First-principles data

Q: What does DFT-PBEsol give for B2 TiRu in Pm-3m (remark: doubtful: two programs disagree under PBEsol)?
A: The refractive index n (λ = 589 nm) is 5.686 and the extinction coefficient at 193 nm is 2.870.

Task: estimate the PET-OMat-S (machine-learned potential) result for V2Te9 in C2/c (remark: doubtful: it includes the strain energy of another functional's geometry).
Answer: E_f -0.16 eV per atom

Task: estimate the CHGNet 0.3.0 (machine-learned potential) result for Sr3Ca3HfO8 in C2/m (+1% uniaxial strain along [001]).
Answer: mean atomic volume 16.5 A^3/atom

Q: What does DFT-PBEsol give for HfTaMn2 in I41/amd?
A: The E_f is -0.23 eV per atom.

Q: What does hybrid DFT (HSE06) give for W2CoPtSi2 in R-3m?
A: The mean atomic volume is 15.9 A^3/atom.

Task: estimate the DFT (LDA) result for Al3B3N4As2 in P3m1 (under biaxial strain of -1.5% in the (0001) plane).
Answer: calculated E_g 0.00 eV

Task: estimate the DFT-PBEsol result for double perovskite Ba2NiWO6.
Answer: ν_H 0.284, polycrystalline longitudinal elastic wave velocity v_l 5.595 km/s, transverse acoustic velocity v_T in polycrystalline form 3.074 km/s and Debye temperature derived from elastic moduli 435.6 K

Q: What does DFT (LDA) give for Zr2PdMn3Al2 in P3m1?
A: The magnetic moment per atom is 1.03 μB per atom.